Simulation summary

A (0 0 1)-oriented surface of niobium tungsten molybdenum carbide NbWMo2C2 (P21, #4) (slab thickness = 12.1 Å) was studied in r²SCAN, where its density of states within about 0.2 eV of the Fermi level equals 0.613 states/eV per atom. RuPdGaAl (F-43m) was studied in vdW-DF-cx, where its formation energy equals -0.61 eV per atom. Within GGA-PBEsol, CaZnSbH (R-3m) is found to have an elastic Debye temperature of 318.4 K. Within r2SCAN+SOC, the Pb(In) defect (next to 6 Au and 4 Cu) in intermetallic Au3CuIn2 (P4mm, #99) (1/8 substitution) (remark: doubtful: it includes the strain energy of another functional's geometry) is found to have a substitution energy of 0.88 eV.